Computed values

formula; system; theory; remark; maximum harmonic wavenumber ν̃_max of the defect atoms, host held fixed [cm⁻¹]; Bader effective charge of that F [e]
substitutional F at the O site in low-density amorphous InGaZnO4 (ρ = 4.75 g/cm³); charge +1, as a fluoride ion, with F bonded to Ga at 1.91 Å, Zn at 2.26 Å; r²SCAN; a learned potential made the glass; 365; -0.81